Simulation summary

| formula | space group | system | method | result |
|---|---|---|---|---|
| Y-Ir compound YIr3 | C2/m | - | optPBE-vdW | density of states within about 0.4 eV of the Fermi level 0.898 states/eV per atom |
| AsSeCl | C2/m | ultrathin sheet, 3 layers | HSE06+D3 | cleavage energy 0.20 J/m2 |
| AgCd2GaSe4 | I-42m | (100) surface, 15.0 Å film | DFT (LDA) | ionization energy 5.86 eV |
| Sc-Pt-Sn compound ScPtSn | - | (110) thin film, about 9 Å thick, with Au for the outermost Pt | DFT-PBEsol | density of states within about 0.2 eV of the Fermi level 0.879 states/eV per atom |
| vanadium phosphide VP4 | C2/c | (001)-oriented surface, 8.1 Å film | MS1 | density of states within about 0.2 eV of the Fermi level 0.521 states/eV per atom |
| rubidium sodium iridium chloride Rb2NaIrCl6 | P-3m1 | (11-20)-oriented surface, 14.0 Å film | DFT-HSE06 | mean distance to the nearest neighbour 2.581 Å; distance between the film's outermost nuclei 13.77 Å; shortest distance between two atoms 2.347 Å |
| Pt-Pd-Ni compound Pt2PdNi3 | P3m1 | - | DFT-PBEsol | bulk modulus 237 GPa |
| MnFe2PtNi2 | Pm | Li substituting for Ni (next to 6 Fe, 2 Mn, 3 Ni and 1 Pt), 25% Li | optB88-vdW | density of states within about 0.4 eV of the Fermi level 0.913 states/eV per atom; spin polarisation near the Fermi level -23.24 %; largest spin moment on one atom 3.185 μB |